r²SCAN predicts that CrP [Pnma] has a highest vibration at Γ, without the longitudinal shift of 388 cm⁻¹, a lowest optical vibration of 151 cm⁻¹ and a root-mean-square frequency of the vibrations of 277 cm⁻¹.
r²SCAN predicts that CsRb2AlF6 [P4/nmm] has a highest vibration at Γ, without the longitudinal shift of 593 cm⁻¹, a frequency of the strongest infrared line of 571 cm⁻¹, a share of the strongest infrared line in the strength of all of 46 %, a strength of the strongest infrared line of 1014 km/mol per formula unit and a strength per volume of all the infrared lines of 12.31 km/mol per Å³.
r²SCAN gives lithium calcium borate [P6_3/m] a highest vibration at Γ, without the longitudinal shift of 1228 cm⁻¹, a frequency of the strongest infrared line of 1215 cm⁻¹, a share of the strongest infrared line in the strength of all of 59 %, a strength of the strongest infrared line of 2453 km/mol per formula unit and a strength per volume of all the infrared lines of 60.70 km/mol per Å³.
r²SCAN gives Sc(H2PO2)3 [R-3] a highest vibration at Γ, without the longitudinal shift of 2493 cm⁻¹, a strongest Raman line between 700 and 1400 cm⁻¹ of 1091 cm⁻¹, a scattering efficiency of the strongest Raman line between 700 and 1400 cm⁻¹ of 62.9 10⁻⁹ per cm and steradian, a scattering efficiency of all the Raman lines between 700 and 1400 cm⁻¹, longitudinal ones aside of 201.0 10⁻⁹ per cm and steradian and a share of the strongest Raman line between 700 and 1400 cm⁻¹ in the spectrum's area of 9 %.
r²SCAN predicts that lithium tetrabromoaluminate [I-4] has a highest vibration at Γ, without the longitudinal shift of 395 cm⁻¹, a strongest Raman line between 120 and 400 cm⁻¹ of 206 cm⁻¹, a scattering efficiency of the strongest Raman line between 120 and 400 cm⁻¹ of 113.6 10⁻⁹ per cm and steradian, a scattering efficiency of all the Raman lines between 120 and 400 cm⁻¹, longitudinal ones aside of 121.1 10⁻⁹ per cm and steradian and a share of the strongest Raman line between 120 and 400 cm⁻¹ in the spectrum's area of 41 %.
r²SCAN+rVV10 predicts that NaBaBiCl6 [P312] has a highest vibration at Γ, without the longitudinal shift of 261 cm⁻¹, a strongest Raman line between 120 and 400 cm⁻¹ of 261 cm⁻¹, a scattering efficiency of the strongest Raman line between 120 and 400 cm⁻¹ of 142.2 10⁻⁹ per cm and steradian, a scattering efficiency of all the Raman lines between 120 and 400 cm⁻¹, longitudinal ones aside of 393.9 10⁻⁹ per cm and steradian and a share of the strongest Raman line between 120 and 400 cm⁻¹ in the spectrum's area of 24 %.
r²SCAN predicts that aluminum tantalate [C2/m] has a highest vibration at Γ, without the longitudinal shift of 954 cm⁻¹, a strongest Raman line between 120 and 400 cm⁻¹ of 283 cm⁻¹, a scattering efficiency of the strongest Raman line between 120 and 400 cm⁻¹ of 30.5 10⁻⁹ per cm and steradian, a scattering efficiency of all the Raman lines between 120 and 400 cm⁻¹, longitudinal ones aside of 106.8 10⁻⁹ per cm and steradian and a share of the strongest Raman line between 120 and 400 cm⁻¹ in the spectrum's area of 6 %.
r²SCAN predicts that NaAlSi [P4/nmm] has a highest vibration at Γ, without the longitudinal shift of 414 cm⁻¹, a lowest optical vibration of 109 cm⁻¹ and a root-mean-square frequency of the vibrations of 224 cm⁻¹.